r2SCAN meta-GGA gives Hg4Cd2SeTe5 (space group Cm) an average nearest-neighbor distance at the 4-coordinate Cd site of 2.811 angstrom.

HSE06 hybrid DFT predicts that Be2ZnCd5S8 (space group C2) has an average nearest-neighbor distance at the 4-coordinate Cd site of 2.540 angstrom.

r2SCAN meta-GGA predicts that MgCd3S2TeSe (space group Pm) has an average nearest-neighbor distance at the 4-coordinate Cd site of 2.642 angstrom.